| crystal | symmetry | functional | reflectivity for light of wavelength 450 nm [%] | reflectivity for light of wavelength 550 nm [%] | reflectivity for light of wavelength 633 nm [%] | reflectivity for light of wavelength 650 nm [%] |
|---|---|---|---|---|---|---|
| BaRhSn3 | I4mm | r²SCAN | 49 | 47 | 49 | 50 |
| Rh5ZnIn4 | P4/mmm | r²SCAN | 46 | 51 | 53 | 53 |
| Zr4InC2Bi | P-6m2 | r²SCAN | 40 | 55 | 52 | 52 |
| WCo3 | I4/mmm | r²SCAN | 62 | 57 | 58 | 58 |
| ordered Mg0.5Zn0.5Au7 | P4/mmm | r²SCAN | 43 | 70 | 87 | 88 |
| In8Sn | I4/mmm | r²SCAN | 89 | 87 | 88 | 89 |
| Ca2RhAuN | P4/mmm | r²SCAN | 55 | 62 | 61 | 62 |
| Tb4FeGa12 | Im-3m | r²SCAN | 64 | 62 | 61 | 61 |
| Zr6BiSb | Pm-3 | r²SCAN | 46 | 57 | 57 | 57 |
| YbZr2H7 | I4mm | r²SCAN | 38 | 38 | 44 | 45 |
| MoCr4Pt | F-43m | r²SCAN | 63 | 63 | 63 | 63 |
| Ho3AlC | Pm-3m | r²SCAN | 54 | 46 | 44 | 43 |